[LAK ΔSCF on r2SCAN geometries] amorphous HfO2 between Pt(111) electrodes, Pt atom (bonded to 1 O at 2.02 Å and 9 Pt at 2.62 to 3.04 Å; bonded to the added O; 2.3 Å into the electrode from the electrode's outer plane) at interstitial O (2.9 Å into the electrode from the electrode's outer plane) in a stack (remark: atoms' shifts narrowly missed their lab check; one small model of the interface; the stack has a lower, rebuilt form; includes a wider rearrangement of the stack): Pt 4f chemical shift relative to the same atom in the absence of the defect = 0.57 eV